DFT results

Crystal & System & Theory & Remark & Activation barrier from reactants adsorbed at infinite separation [eV] \\
\hline
reaction MoOF$_{4}$* + B* → MoOF$_{3}$* + BF* on Mo(110) precovered with 23.2 B per nm² & surface cell area 1.12 nm² & r²SCAN+rVV10//rev-vdW-DF2 & the same calculation in rev-vdW-DF2 missed its lab check on clean surfaces' barriers; the barrier may be too high, as the path starts above the reactants' lowest state; the barrier may be too low, as DFT didn't follow the whole path; DFT didn't follow the whole path & 1.05 \\
the reaction Ni(EtCp)2* + H* → Ni(EtCp)* + EtCpH* on Al-terminated Ni2Al3(10-11) & EtCpH: 1-ethylcyclopentadiene & optB88-vdW//rev-vdW-DF2 & the same calculation in rev-vdW-DF2 missed its lab check; the path may rise further; only an estimate, as no saddle converged & 1.04 \\
step SiF* + H* → HF* + Si* on the (111) facet of Pt & - & rev-vdW-DF2 & this method missed its lab check & 2.10 \\
surface reaction Si$_{3}$H$_{8}$* + Cl* → SiH$_{3}$SiH$_{2}$SiH$_{2}$* + HCl* on an Si/Ti-terminated C54-TiSi$_{2}$(131) slab in the a < b < c axis setting & - & optB88-vdW//rev-vdW-DF2 & the same calculation in rev-vdW-DF2 missed its lab check; close to its periodic image, so may depend on the cell's size; a reactant or product has no intact minimum & 2.22 \\
surface reaction CHCHCCH(O)CH$_{2}$CH$_{2}$CCH* + O* ⟶ CHCHCCH(O)CH$_{2}$CH$_{2}$CC* + OH* on the Rh(100) slab & - & r²SCAN+rVV10//rev-vdW-DF2 & the same calculation in rev-vdW-DF2 missed its lab check & 1.28 \\
reaction Ru(cymene)(chd)* + O* → Ru(cyclo[C(CH(CH3)2)CHCHC(CH2)CHCH])(chd)* + OH* on Ru(0001) precovered with 5.0 O per nm² & 1.59 nm² cell, chd: 1,3-cyclohexadiene, cymene: p-cymene & optB88-vdW//rev-vdW-DF2 & the same calculation in rev-vdW-DF2 missed its lab check on clean surfaces' barriers & 1.59 \\
reaction SiI* + H* → HI* + Si* on Si/Ti-terminated Ti5Si3(0001) & - & RPBE//rev-vdW-DF2 & the program warned about an electronic state; a much lower path may exist; the path's real top is probably higher; only an estimate, as no saddle converged & 2.50 \\
the reaction Ir(C2H4)2(Cp)* + O* → Ir(C2H4)2* + cyclo[CH(O)CHCHCHCH]* on Ir(111) precovered with 5.0 O per nm² & 1.61 nm² cell & rev-vdW-DF2 & this method missed its lab check on clean surfaces' barriers; the path may rise further; only an estimate, as no saddle converged & 1.51 \\
elementary step RuCl4* + AlH3* → AlH3Cl* + RuCl3* on Al/Ru-terminated RuAl(110) & - & rev-vdW-DF2 & this method missed its lab check; only an estimate, as no saddle converged; further bonds break past the saddle & 0.98 \\
the reaction Al(N(CH3)2)2* + CuI* → Al(N(CH3)2)2I* + Cu* on Al/Cu-terminated θ-CuAl2(101) & - & optB88-vdW//rev-vdW-DF2 & the same calculation in rev-vdW-DF2 missed its lab check; the surface itself rearranges & 0.06 \\
reaction ScBr3* + Al* → ScBr2* + AlBr* on Al/Sc-terminated Al3Sc(111) precovered with 16.4 Al per nm² & surface cell area 1.16 nm² & r²SCAN+rVV10//rev-vdW-DF2 & the same calculation in rev-vdW-DF2 missed its lab check on clean surfaces' barriers; the surface itself rearranges; the layer rearranges into a lower form than its reference; an adsorbed state may be short-lived & 0.71 \\
reaction ZrCl$_{4}$* + AlH$_{2}$* → AlH$_{2}$Cl* + ZrCl$_{3}$* on Al-terminated D023-ZrAl$_{3}$(110) & - & rev-vdW-DF2 & this method missed its lab check & 0.49 \\